We ran DFT (LDA) on TiRu2IrO8 (Cmm2, #35) and found that its density of states within about 0.4 eV of the Fermi level is 0.548 states/eV per atom.
When TiCrN2 (Fd-3m, #227) is calculated with DFT (LDA), the density of states within about 0.4 eV of the Fermi level is 0.688 states/eV per atom, the spin polarisation near the Fermi level is 28.36 % and the largest spin moment on one atom is 1.941 μB.
We ran rVV10 on W2MoReS8 (P3m1) (+4.5% shear strain between [1-100] and [0001]) and found that its density of states within about 0.4 eV of the Fermi level is 0.316 states/eV per atom, its energy relative to the unstrained cell is 1.670 meV/atom and its shear stress is 0.576 GPa.
We ran PW91 on CdMnSSe (R3m) and found that its density of states within about 0.4 eV of the Fermi level is 0.207 states/eV per atom and its largest spin moment on one atom is 4.178 μB.
We ran DFT-PBEsol on Ti5S8 (C2/m, #12) (biaxial ε∥ = -1.2%, (001) plane) and found that its density of states within about 0.4 eV of the Fermi level is 0.506 states/eV per atom, its energy relative to the unstrained cell is 3.274 meV/atom and its mean in-plane stress, positive in tension is -2.055 GPa.
When TaNb5N6 (P-6, #174) is calculated with DFT (r2SCAN), the density of states within about 0.4 eV of the Fermi level is 0.126 states/eV per atom.
When NbVO4 (Pmn21, #31) (ε_[010] = +0.75%, uniaxial) is calculated with DFT-PBE, the density of states within about 0.4 eV of the Fermi level is 0.435 states/eV per atom, the spin polarisation near the Fermi level is 69.06 % and the largest spin moment on one atom is 1.665 μB.
We ran DFT (LDA) on FePb2TaO6 (Pmma) (remark: not the ground state; doubtful) and found that its density of states within about 0.4 eV of the Fermi level is 0.224 states/eV per atom and its spin polarisation near the Fermi level is -45.70 %.
When RuCoIrNiSi8 (Pmm2, #25) is calculated with DFT-PBE, the density of states within about 0.4 eV of the Fermi level is 0.358 states/eV per atom.
We ran DFT-PBEsol on Hf4SiC (Imma, #74) and found that its density of states within about 0.4 eV of the Fermi level is 0.589 states/eV per atom.
When FeCo5Pt6 (Cmmm, #65) (+3% biaxial strain in (001), no Poisson relaxation) is calculated with DFT-PBE, the density of states within about 0.4 eV of the Fermi level is 1.169 states/eV per atom, the spin polarisation near the Fermi level is -62.94 %, the largest spin moment on one atom is 3.066 μB and the mean in-plane stress, positive in tension is 12.83 GPa.
When InAgO (P-42m, #111) is calculated with DFT (LDA), the density of states within about 0.4 eV of the Fermi level is 0.214 states/eV per atom.